Simulation summary

With DFT-PBE, we obtain for Cs$_{6}$CdZnBr$_{10}$ (space group I$\bar{4}$2m, #121) (+2% biaxial strain in the (001) plane) a strain perpendicular to the (001) plane of -2.003 %.
With DFT-r2SCAN, we obtain for rutile (TiO$_{2}$) (+0.5% biaxial strain in the (001) plane) a strain perpendicular to the (001) plane of -0.312 %.